| Formula | Case | Theory | Remark | Result |
|---|---|---|---|---|
| lone H atom on monolayer h-BN (free-standing) with an SW (5-7-7-5) defect | the relaxed defect's two sides differ, and one is called the upper | HSE06-D3(BJ) on r2SCAN+rVV10 geometries | r2SCAN+rVV10 missed the one such barrier measured; the atom heals the defect; the atom probably desorbs more easily than it passes; partly strain, at r2SCAN+rVV10's lattice constant | translocation barrier from the upper-side landing site 1.50 eV; barrier to pass through the sheet from where it lands, from below 1.71 eV |
| metal-ferroelectric-metal stack of (111)-oriented Pca2_1 Hf0.5Zr0.5O2 and Ir(111) electrodes at zero bias | 6 cation planes thick, ordered alloy, fcc Ir strained to fit the film, abrupt single-domain model, polarization counted from cubic fluorite, with 1 O added for each outermost cation at its top interface, polarized away from the top interface, planes counted from the interface that the polarization points away from | r2SCAN+rVV10 | not checked against measurements | polar cation–anion off-centring along the film normal in cation layer 1 0.11 Å; polar cation–anion off-centring along the film normal in cation layer 2 0.11 Å; polar cation–anion off-centring along the film normal in cation layer 3 0.12 Å; polar cation–anion off-centring along the film normal in cation layer 4 0.12 Å; polar cation–anion off-centring along the film normal in cation layer 5 0.12 Å; polar cation–anion off-centring along the film normal in cation layer 6 0.17 Å |
| gallium(III) nitride | lithium–iron complex (Li(Ga)–Fe(Ga)), charge -2, Cs symmetry, local vibrational mode: the 2nd highest of 9, mostly of atoms other than the defect's Li | HSE06 at r2SCAN's lattice | may lie within the host's longitudinal optical band | harmonic frequency ω 755 cm⁻¹ |
| amorphous In-Zn mixed oxide with a molar In-to-Zn ratio of 1:1 | O atom (bonded to 1 In and 3 Zn; 3.59 Å from the defect) at interstitial H (charge +1; as a hydroxyl; nearest metals Zn at 2.5 Å, Zn at 2.5 Å, In at 2.7 Å, In at 3.0 Å and In at 3.0 Å) | DFT (r2SCAN) | not checked against measurements; a learned potential made the glass; without the cell's charged background, about 0.2 eV higher per unit of positive charge; with the core hole its sign may differ | ΔEB(O 1s, initial state) with respect to the pristine-film O average 0.04 eV; initial-state O 1s core-level binding energy shift relative to the same atom in the defect-free structure 0.06 eV |
| grain-boundary diffusion of Ti in the fcc Ir Σ5 (001) twist boundary | - | DFT (r2SCAN) | this method missed its lab check | Q along [310] (formation + migration) 2.76 eV; Q along [-130] (formation + migration) 2.78 eV; change in diffusion activation energy from bulk to boundary (direction of lowest activation energy) -1.67 eV; activation enthalpy of s·δ·Dgb relative to volume diffusion, lowest-energy direction -1.86 eV |
| amorphous In-Ga oxide (In:Ga = 2:1) | O atom (bonded to 3 In and 1 Ga at 1.97 to 2.22 Å), defect-free, quenched sample 3 | HSE06 on r2SCAN geometries | such values missed their lab check; a learned potential made the glass | ¹⁷O C_Q 1.60 MHz |
| Zn/Zr co-substituted GaN in the layered hexagonal phase, kept flat, with cation-site fractions of 16.7% and 16.7%, respectively | clamped to the wurtzite phase's (0001) plane at 0% biaxial strain, one quasi-random Ga32Zn8Zr8N48 cell | DFT (r2SCAN) | not checked against measurements | a lattice parameter 3.274 Å; lattice parameter c 5.056 Å |
| β-Si3N4(0001) with 6.0 NH2 and 6.0 NH per nm² | etch step (*N)2GeF2 + HF(g) → (*N)GeF3···*NH (HF adding across the Ge-N back bond; once the site has reacted with 1 HF; Ge in place of the reacting Si atom; the site also has a dative bond to *NH2), 1.50 nm² cell | RPBE//r2SCAN+rVV10 | r2SCAN+rVV10 missed its lab check on barriers | activation barrier relative to the adsorbed state 0.96 eV; saddle-point energy relative to the separated reactants 0.38 eV; energy barrier for the back reaction 0.28 eV |
| SiH2Cl2* dissociation into SiH2Cl* and Cl* on Si-terminated Mo3Si(110) with 7.4 preadsorbed Br atoms per nm² | 1.35 nm² cell | harmonic transition-state theory on RPBE//rev-vdW-DF2 | the reactant is unbound in this method, so this means little | log10(k1/s⁻¹), forward step, T = 200 °C -23.7; log10(k1/s⁻¹), forward step, T = 300 °C -17.6; log10(k1/s⁻¹), forward step, T = 400 °C -13.4 |
| amorphous Ga-Zn mixed oxide with a molar Ga-to-Zn ratio of 1:1 | O atom (neighbours Zn at 1.86 Å (which has 3 O), Ga at 1.87 Å (4 O), Zn at 1.92 Å (4 O)), defect-free, quenched sample 5, 1 eV broadening, energy scale calibrated to ZnO's measured peak | r2SCAN with half a core hole | not checked against measurements; a learned potential made the glass | O K-edge XANES peak height (absolute cross section, peak 1 of 4) 0.91 Mb; absolute height of the 2nd of 4 peaks in the oxygen K-edge absorption spectrum 0.84 Mb; O K-edge NEXAFS cross section at the 3rd of 4 maxima 0.69 Mb; O K-edge NEXAFS peak height (absolute cross section, 4th of 4 peaks) 0.60 Mb |
| amorphous In-Ga-Zn oxide (In:Ga:Zn = 4:2:3) | H atom (neighbours Ga at 1.56 Å (which has 3 O); nearest O at 2.94 and 2.96 Å) at an O vacancy holding one H (charge -1; as H on metal; the missing O was bonded to 1 In, 1 Ga and 1 Zn; nearest metals Ga at 1.8 Å, Zn at 2.5 Å, In at 2.6 Å, Zn at 3.0 Å and In at 3.5 Å) | DFT (r2SCAN) | such values missed their lab check, which had only other elements; a learned potential made the glass; it may ionize in a larger cell; metals trap two of the electrons, and in HSE06 such forms are almost never as stable as charge +1 | C_Q(²H) 0.077 MHz; electric field gradient asymmetry parameter 0.07 |
| zinc(II) oxide | vacancy–silver complex (V(Zn)–Ag(Zn)), net spin 2 μB at charge +1 and 1 μB at charge 0 | DD-r2SCAN | the spin is unsure; such values missed their lab check | relaxation energy in charge state +1, from the equilibrium geometry of charge state 0 0.74 eV; SHR in charge state +1, from the geometry of charge state 0 28; effective mode energy in charge state +1, one-dimensional +1/0 configuration coordinate 22 meV; relaxation energy in charge state 0, from the equilibrium geometry of charge state +1 0.65 eV; SHR in charge state 0, from the geometry of charge state +1 20; effective mode energy in charge state 0, one-dimensional +1/0 configuration coordinate 26 meV |